DFT results

the transition state of the gas-phase reaction WCl5 + Si(NH2)(OSiH3)3 → W(NHSi(OSiH3)3)Cl4 + HCl (doublet path; second reactant: a molecular model of an amino group on oxide; surface modeled: silicon oxynitride) was studied in ωB97X-D3(BJ), where its breaking W–Cl bond length equals 2.71 Å, its Mayer bond order of the scissile tungsten–chlorine bond equals 0.45, its breaking H–N bond length equals 1.55 Å, its Mayer bond order of the scissile hydrogen–nitrogen bond equals 0.17, its d(W–N) of the forming bond equals 2.01 Å and its BO_Mayer(W–N) of the forming bond equals 0.93.
the encounter complex for gas-phase conversion of WHCl5 and BH3 into WH2Cl4 and BH2Cl by ligand exchange (singlet) was studied in ωB97X-D3(BJ), where its r_W–Cl (bond cleaved in the reaction) equals 2.42 Å, its Mayer bond order of the W–Cl bond broken in the reaction equals 0.79, its r_B–H (bond cleaved in the reaction) equals 1.21 Å, its Mayer bond order of the B–H bond broken in the reaction equals 0.97, its W–H separation for the bond created by the reaction equals 3.64 Å and its W-H Mayer bond order (bond formed by the reaction) equals 0.00.